| formula | symmetry | method | interband contribution to ε_2 at 0.5 eV | interband contribution to ε_2 at 0.75 eV | interband contribution to ε_2 at 1 eV | interband contribution to ε_2 at 1.25 eV | interband contribution to ε_2 at 1.5 eV | interband contribution to ε_2 at 2 eV |
|---|---|---|---|---|---|---|---|---|
| tetragonal Ir4HfLa2Si3 | P-4m2 | r²SCAN | 32 | 31 | 27 | 20 | 17 | 13 |